Computed values

At the ωB97M-V/SMD//B3LYP-D4 level, the intermediate in the aqueous cleavage of the Ge-S bond of Ge(OH)3-SGeH3 (a cluster model of sulfur-passivated germanium) by HCl (3 further explicit waters, etchant at 1 mol/L, its parts already together, associative path; at this point: adduct) shows a Ge-S Wiberg bond order (bond to the leaving group) of 0.53, an intrinsic atomic orbital charge on the central Ge of 1.48 e, an intrinsic atomic orbital charge on the leaving S of -0.22 e and a Ge-Cl Wiberg bond order (new bond) of 0.63.